First-principles data

## an adlayer of atomic C on Al-terminated θ-CuAl2(001), 1.46 nm² cell
RPBE//rev-vdW-DF2 results
remark: not checked against measurements; the surface itself rearranges
mean formation energy per adsorbate (8.2 per nm², against CH4(g) and H2(g)): 2.19 eV
mean formation energy per adsorbate (10.9 per nm², against CH4(g) and H2(g)): 2.29 eV

## CH₃O adsorbed on Ru(101̄5), 1.35 nm² surface supercell
rev-vdW-DF2 results
mean formation energy per adsorbate (10.3 per nm², against CH4(g), H2O(g) and H2(g)): 0.72 eV
mean formation energy per adsorbate (11.1 per nm², against CH4(g), H2O(g) and H2(g)): 0.86 eV

## an adlayer of SiCl on Mo(111), 1.2 nm² cell
rev-vdW-DF2 results
mean formation energy per adsorbate (0.8 per nm², against SiH4(g), HCl(g) and H2(g)): -2.71 eV
mean formation energy per adsorbate (5.8 per nm², against SiH4(g), HCl(g) and H2(g)): -3.11 eV
mean formation energy per adsorbate (6.7 per nm², against SiH4(g), HCl(g) and H2(g)): -2.93 eV
mean formation energy per adsorbate (7.5 per nm², against SiH4(g), HCl(g) and H2(g)): -2.82 eV
mean formation energy per adsorbate (10.0 per nm², against SiH4(g), HCl(g) and H2(g)): -2.41 eV
mean formation energy per adsorbate (10.8 per nm², against SiH4(g), HCl(g) and H2(g)): -2.29 eV

## an adlayer of atomic Si on Si-terminated PtSi(011) (axes b < a < c), 1.58 nm² cell
optB88-vdW//rev-vdW-DF2 results
remark: not checked against measurements; at best metastable in rev-vdW-DF2; lies above a mixture of thinner and denser layers in rev-vdW-DF2
mean formation energy per adsorbate (15.2 per nm², against SiH4(g) and H2(g)): 0.03 eV